Computed values

rhombohedral NaIrS2 in No. 166 / TASK / calculated excess of the least direct gap over the band gap in TASK 0.08 eV
cubic NiAlGe in No. 216 / DFT (PBE) / density 5.82 g/cm³ / energy above competing phases 26 meV/atom / cohesive energy 4.38 eV/atom / states at Fermi level 0.35 per eV per atom